Computed values

We ran r2SCAN+rVV10 on C3Sb5As [P-3, no. 147] and found that its volume is 22.6 Å³ per atom.